First-principles data

Compound & Space group & System & Theory & Remark & γ_surf [J/m²] \\
\hline
CoSn₂ & I4/mcm & (101) surface, 8.2 Å thick film & GGA-PBEsol & - & 0.93 \\
TaW & Cmmm & (100) surface, 6.5 Å film & SevenNet-0 (machine-learned potential) & - & 3.45 \\
CuPt-ordered In₂PAs & R3m & (112̄0) surface, 8.5 Å thick film & GGA-PBEsol & - & 0.58 \\
TiTaSiGe & Cm & (010) surface, 7.1 Å film & optB86b-vdW & doubtful: it includes the strain energy of another functional's geometry & 2.00 \\